| formula | system | theory | remark | result |
|---|---|---|---|---|
| the gas-phase dissociative electron attachment e⁻ + InF(NH2)2 → In(NH2)2⁻ + F | - | ωB97M-V//ωB97X-D3(BJ) | not checked against measurements | thermochemical threshold at 0 K 3.11 eV |
| amorphous InGaZnO_x (In/Ga/Zn molar ratio 1/3/6) | O atom (bonded to 1 Ga and 3 Zn; 3.84 Å from the defect) at an O vacancy holding one H (charge -1; as H on metal; the missing O was bonded to 1 Ga and 3 Zn; nearest metals Zn at 1.4 Å, Zn at 1.4 Å, Zn at 1.6 Å, Zn at 3.4 Å and Zn at 3.4 Å) | LAK on r2SCAN geometries | such values missed their lab check; a learned potential made the glass; metals trap two of the electrons, and in HSE06 such forms are almost never as stable as charge +1 | NQCC C_Q for ¹⁷O -2.75 MHz |